When the gas-phase dissociative electron attachment e⁻ + GeH(OMe) → GeH⁻ + OCH3 is calculated with ωB97M-V//ωB97X-D3(BJ) (remark: not checked against measurements), the E_th (thermochemical, 0 K) is 2.66 eV.

We ran PBE0-D3(BJ)//ωB97X-D3(BJ) on the gas-phase dissociative electron attachment e⁻ + Si(SiMe3)F3 → Si(SiMe3)F2 + F⁻ (remark: not checked against measurements) and found that its E_th (thermochemical, 0 K) is 3.36 eV.

When the gas-phase dissociative electron attachment e⁻ + GeMe3(NEt2) → GeMe3⁻ + NEt2 is calculated with ωB97M-V//ωB97X-D3(BJ) (remark: not checked against measurements), the E_th (thermochemical, 0 K) is 1.96 eV.

We ran B2GP-PLYP-D3(BJ)//ωB97X-D3(BJ) on the process InF(g) + e⁻ → In(g) + F⁺(g) + 2e⁻ (remark: not checked against measurements) and found that its E_th (thermochemical, 0 K) is 22.72 eV.